First-principles data

* CsCl-type MgLu: PBE density 6.40 g cm⁻³, energy relative to competing phases -3 meV per atom, cohesive energy 2.87 eV atom⁻¹, DOS at EF 1.17 per eV per atom
* Ba2BiTe [P63/mmc]: r2SCAN+rVV10 net spin moment 0.0 Bohr magnetons per atom
* InNi4Mg [F-43m, #216], element: H: r2SCAN mean binding energy of hydrogen atoms occupying interstitial voids 0.12 eV atom⁻¹, volume increase of the H-filled structure relative to the unfilled host 6.4 %, inserted H per f.u. 1, E_hull of the H-filled phase (that phase excluded from the hull) 42 meV per atom, volume expansion per absorbed hydrogen atom 5.1 Å³
* Mn3NiMg2O8 [C2/m, #12]: r2SCAN energy advantage of parallel spin alignment over the best alternative arrangement -14 meV per magnetic atom
* Ruddlesden-Popper barium orthoplumbate, gap: HSE06, wavelength: 589, thickness: 500: r2SCAN with independent particles and HSE06's gap high-frequency dielectric constant ε∞ in the independent-particle approximation 4.35
* MnLiOCl [C2/m, #12]: r2SCAN net spin moment 0.0 Bohr magnetons per atom
* HfTlCsO3 [P21/m, #11]: HSE06 V/N 24 Å³/atom
* ZnLi2O2 [Fdd2, #43]: a learned potential, harmonic, on a structure that the potential relaxed and DFT didn't lowest Γ-point optical phonon frequency from a machine-learned potential (negative if imaginary) 150 1/cm, maximum phonon frequency at Γ from a machine-learned interatomic potential (no NAC) 654 1/cm, minimum phonon frequency over cell-doubling q-points with a machine-learned interatomic potential (negative values denote imaginary frequencies) 98 1/cm, MLIP minimum phonon frequency ω_min (negative if imaginary, otherwise 0) 0 1/cm, maximum phonon frequency (machine-learning potential) 767 1/cm, ⟨ωph⟩ (ML potential) 391 1/cm